DFT results

Crystal, System, Method, Remark, Electric quadrupole interaction constant C_Q(⁶⁷Zn) [MHz]
amorphous oxide of Ga and Zn in the atomic ratio 1:5, "Zn atom (bonded to 4 O; 3.87 Å from the defect) at an O vacancy holding one H (charge +1; as H on metal; the missing O was bonded to 4 Zn; nearest metals Zn at 1.9 Å, Zn at 2.0 Å, Zn at 2.0 Å, Zn at 2.4 Å and Zn at 3.1 Å)", HSE06 on r2SCAN geometries, such values missed their lab check; a learned potential made the glass, -14.4